HSE06 hybrid DFT run on B₄As₃P (#8) (remark: doubtful: it includes the strain energy of another functional's geometry) finished: mixing enthalpy with respect to P63mc BP and P63mc BAs = 12.99 meV per atom
HSE06 hybrid DFT run on BaSrCa2N8 (P2) finished: computed electronic band gap = 0.00 eV
r2SCAN meta-GGA run on CsKO₂Cl (#8) finished: heat of formation = -1.34 eV atom⁻¹
PET-OMAD-S (machine-learned potential) run on Mg3Pt4Zn (I4/mmm) finished: second-order elastic constant C44 = 83.73 GPa, ν (Hill average) = 0.302, longitudinal sound velocity vl (polycrystalline) = 4.232 km/s, aggregate shear-wave velocity VS = 2.255 km/s, Debye characteristic temperature from elastic data = 304.6 K
BEEF-vdW run on SiGeS₃Se (#1) finished: mean atomic volume = 30.3 Å3/atom
r2SCAN meta-GGA run on Cd2MnS3 (P63mc), +2% biaxial strain in the (11-20) plane (remark: not the ground state) finished: mean atomic volume = 24.7 Å3/atom
GGA-PBEsol run on LaNiAl (#129) finished: mean atomic volume = 19.1 Å3/atom
GGA-PBEsol run on Rb2ScO6Cl (Fm-3m) finished: heat of formation = -0.96 eV atom⁻¹
r2SCAN meta-GGA run on CsNaBr₂ (#166), under 3 GPa finished: mean atomic volume = 31.4 Å3/atom
r²SCAN+SOC run on TaTi₂Mo₉ (#71) finished: N(E) within ~0.4 eV of EF = 0.601 states/eV per atom, mixing enthalpy with respect to Immm TiMo₃ and Immm TaMo₃ = -0.729 meV per atom
AM05 run on Pd3MgIn2 (P-3m1) finished: heat of formation = -0.61 eV atom⁻¹
AM05 run on LiSb₃O₄Cl₂ (#38), +3% biaxial strain in (100), no Poisson relaxation finished: computed electronic band gap = 1.85 eV